Calculated properties

hybrid DFT (HSE06) gives BaSe2S (P-421m) a calculated widest gap in the density of states around E_F of 1.971 eV and a calculated occupied-unoccupied gap of 1.971 eV.
optB88-vdW gives a free-standing 2D crystal of SnPt2Se6 (P-31m) (1 layer) a calculated band-gap energy of 1.52 eV.
AK13 gives neutral Cu_In in Cu2InAlO4 (Pmma) (32-atom cell) a net magnetic moment of the simulation cell (spin only) of 2 μ_B and a largest atomic spin magnetic moment of 0.730 μ_B.
PET-OMat-S (machine-learned potential) predicts that Hf_Ta (site 2 of 3) in Ti3Ta3V2C4 (P3m1) (1 in 12) has a substitution energy of -0.13 eV.
DFT-LDA gives Nb_Cu (site 1 of 2) in enargite-type copper selenophosphate (1 in 12) a calculated occupied-unoccupied gap of 0.061 eV.
DFT (PBEsol) predicts that Hf3Ru2Ni (P4/mmm) has an electronic DOS in a window of about ±0.4 eV centered on the Fermi energy of 0.628 states/eV per atom, a shear modulus (VRH average) of 78.72 GPa, a Hill-averaged Young's modulus of 207.9 GPa, an elastic stiffness c11 of 333.9 GPa, an elastic stiffness c12 of 124.6 GPa and an elastic stiffness c13 of 138.0 GPa.
AM05 predicts that Ti3MoRh2 (P-3m1) (remark: doubtful: it includes the strain energy of another functional's geometry) has a ΔE_f of -0.65 eV/atom.
BEEF-vdW gives Sn_Fe (next to 8 Fe) in Fe11Si5 (Pm-3m) (9.09% Sn) an electronic DOS in a window of about ±0.4 eV centered on the Fermi energy of 0.664 states/eV per atom, a spin polarisation of the electronic states near the Fermi level of 32.75 %, a net magnetic moment of the simulation cell (spin only) of 8.314 μ_B and a largest atomic spin magnetic moment of 2.718 μ_B.